| Compound | Symmetry | System | Method | Remark | Result |
|---|---|---|---|---|---|
| chalcopyrite SnMgP2 | - | Mg-on-Sn antisite | DD-RSH-CAM | further charges may be stable | (-/2-) charge transition level above the VBM 0.75 eV; (-/2-) charge transition level below the CBM 1.50 eV |
| Si2N2O (disilicon dinitride oxide) | Cmc21 | vacancy–B complex (Va_N–B_Si) | DFT-HSE06 | B_Si–v_N(+2) can rearrange into a lower defect; B_Si–v_N can rearrange into a lower defect | (2+/0) charge transition level above the VBM 0.99 eV; (2+/0) charge transition level below the CBM 5.61 eV |
| RuPSe | P21/c | F at the Se position | DFT-HSE06 | - | (+/0) charge transition level above the VBM 0.14 eV; (+/0) charge transition level below the CBM 0.68 eV; (0/-) charge transition level above the VBM 0.56 eV; (0/-) charge transition level below the CBM 0.26 eV |
| α-alumina | R-3c | vacancy–Zn complex (Va_Al–Zn_Al) | DFT-r2SCAN | Zn_Al–v_Al(+2) can rearrange into a lower defect; Zn_Al–v_Al(+1) can rearrange into a lower defect; Zn_Al–v_Al can rearrange into a lower defect | (2+/+) charge transition level above the VBM -0.07 eV |